Formula & Space group & Case & Theory & Remark & Result \\
\hline
Be$_{3}$Sb$_{2}$ & P$\bar{3}$m1 & - & PBEsol & - & density of states within about 0.2 eV of the Fermi level 0.204 states/eV per atom \\
Ca$_{2}$PtAu$_{3}$ & R$\bar{3}$m & - & PET-OMat-S (machine-learned potential) & - & lowest optical phonon at the zone centre (negative if imaginary) 39.86 cm⁻¹ \\
Cu3Au-type Mn$_{3}$Ge & - & -1% biaxial strain in the (001) plane & r2SCAN & - & volume 13.4 Å³/atom \\
Ge$_{3}$P$_{4}$ & P$\bar{4}$3m & - & r2SCAN & - & bulk modulus 63 GPa \\
CaAg$_{2}$ & Imma & -3% biaxial strain in the (010) plane & r2SCAN & - & density of states within about 0.2 eV of the Fermi level 0.377 states/eV per atom; energy relative to the unstrained cell 17.62 meV/atom; mean in-plane stress, positive in tension -4.206 GPa \\
TaPt$_{2}$ & Cmcm & - & RPA@r2SCAN & doubtful: it includes the strain energy of another functional's geometry & energy of formation -0.80 eV/atom \\
Hg$_{3}$MoN$_{4}$ & Pmn2$_{1}$ & - & PBEsol & - & elastic Debye temperature 211.4 K; hole mass (harmonic mean over directions) 1.114 m_e \\
TiSi$_{3}$C$_{4}$ & Amm2 & - & WC & - & computed smallest direct gap 1.614 eV \\
MgZn$_{2}$Te$_{3}$ & P$\bar{3}$m1 & - & r2SCAN & - & density of states within about 0.2 eV of the Fermi level 0.341 states/eV per atom \\
ZrC & P6/mmm & - & r2SCAN & without LO-TO splitting & top optical phonon 660 cm-1 \\
Ca2Si & Fm-3m & +4.5% uniaxial strain along [001] & WC & - & energy relative to the unstrained cell 14.60 meV/atom; uniaxial stress, positive in tension 3.488 GPa \\
Sc$_{5}$AgSe$_{8}$ & F$\bar{4}$3m & - & LDA & - & mean electron mass 0.55 m_e \\